Calculated properties

When the (010) face of Sr$_{2}$PdGe$_{2}$ in C2/m (8.8 Å thick) is calculated with r2SCAN+SOC, the density of states within about 0.2 eV of the Fermi level is 0.440 states/eV per atom. We ran r2SCAN meta-GGA on a nickel substitutional on iron (site 2 of 2) in RbKFe$_{2}$Se$_{4}$ in C2 (1 in every 8 substituted) and found that its net spin moment of the cell is 2 μB and its largest spin moment on one atom is 3.415 μB. When Fr$_{4}$K$_{2}$ICl$_{5}$ in P$\bar{3}$m1 is calculated with TPSS (remark: doubtful: it includes the strain energy of another functional's geometry), the energy of mixing from Fr2KI3 and Fr2KCl3 in the P-3m1 structure is 2.888 meV/atom. When LaAu2ZnGa in I-4m2 is calculated with r2SCAN+rVV10, the density of states within about 0.4 eV of the Fermi level is 0.565 states/eV per atom.